NbCo5 (space group F-43m), neutral Co vacancy (6-fold site), 24-atom cell, Nb-rich / PBEsol / formation enthalpy: 1.19 eV